Calculated properties

r²SCAN+rVV10 shifted to the HSE06 gap run on K3BiCl6 (P21/c, monoclinic) finished: onset of direct absorption at 1 per μm = 5.20 eV, theoretical onset above band gap = 0.05 eV, onset of direct absorption at 10 per μm = 5.25 eV, direct absorption at 589 nm = 0.00 per μm, efficiency of an ideal solar cell 0.5 μm thick by direct absorption = 0.0 %
r2SCAN run on Ca2Pt6ZnB (R-3m, rhombohedral) finished: theoretical band gap with spin-orbit coupling = 0.00 eV
r²SCAN+U run on CrMoO3 (R-3, rhombohedral) finished: mean Bader basin volume (Cr) = 7.7 Å³, mean Bader basin volume (Mo) = 11.9 Å³, mean Bader basin volume (O) = 11.4 Å³
r2SCAN run on CaYMgZn (P4mm) finished: colour CIELAB (L*) = 77, colour CIELAB (a*) = 0.00, colour CIELAB (b*) = 1, colour CIELAB (C*) = 1
r2SCAN run on Zr2TiNiPd3As4 (Pm, monoclinic) finished: volume = 17.1 Å³/atom
r2SCAN run on Sr3Ag4Zn2 (C2/m, monoclinic) finished: elastic constant (C44) = 16.5 GPa, elastic constant (C55) = 15.6 GPa, elastic constant (C66) = 16.6 GPa, elastic constant (C15) = -8.3 GPa, elastic constant (C25) = -8.0 GPa, elastic constant (C35) = -8.8 GPa
r²SCAN with spin–orbit coupling run on C7H16N8O4S2 (C2, monoclinic) finished: valence spin splitting = 0.00 meV, conduction spin splitting = 0.00 meV
r2SCAN run on Sc2MgNi3 (P4/mmm, tetragonal) finished: bulk modulus = 106 GPa
r²SCAN with spin–orbit coupling run on LiTa3Ir4Sb4 (I-42m, tetragonal) finished: valence spin splitting = 12 meV, valence spin splitting coefficient α = 0.41 eV Å, conduction spin splitting = 5 meV, conduction spin splitting coefficient α = 0.15 eV Å
r2SCAN run on HfZr2Ir (I-42m, tetragonal) finished: plasma frequency = 1.96 eV, rms Fermi velocity = 1.75 ×10⁵ m/s, resistivity times mean free path = 24.3 ×10⁻¹⁶ Ω m², lowest plasma frequency = 1.85 eV, highest plasma frequency = 2.16 eV, resistivity times mean free path along best axis = 20.5 ×10⁻¹⁶ Ω m²
r²SCAN+U run on MnP3O9 (P212121, orthorhombic) finished: electron mass (along b) = 5.3 m_e
r²SCAN+rVV10 run on C12H7FO3 (P-1, triclinic) finished: electron density of states mass = 3.2 m_e, effective density of conduction states at 300 K = 1.5e+20 per cm³, distance to the next conduction band = 0.09 eV, hole mass = 5.1 m_e, hole density of states mass = 4.9 m_e, effective density of valence states at 300 K = 2.7e+20 per cm³
r2SCAN run on TlGaMo2O8 (P-3m1) finished: field gradient Vzz (Mo) = 1.91 ×10²¹ V/m², field gradient's asymmetry (Mo) = 0.00, quadrupole coupling size (Mo) = 1.02 MHz, highest NQR line (Mo) = 0.305 MHz
r2SCAN run on La4Ga6O15 (Ima2, orthorhombic) finished: shear modulus = 50.7 GPa, Young's modulus = 135 GPa, Poisson ratio = 0.33, density = 5.94 g/cm³, hydrostatic bulk modulus = 130 GPa, universal anisotropy index = 0.34
r2SCAN run on Sc7Ir2S2 (Imm2, orthorhombic) finished: nearest neighbours (Sc–Ir) = 2.60 Å, nearest neighbours (Sc–S) = 2.66 Å
r2SCAN run on V7Si (I4/mmm, tetragonal) finished: interband ε2 (0.5 eV) = 87, interband ε2 (0.75 eV) = 72, interband ε2 (1 eV) = 61, interband ε2 (1.25 eV) = 43, interband ε2 (1.5 eV) = 27, interband ε2 (2 eV) = 18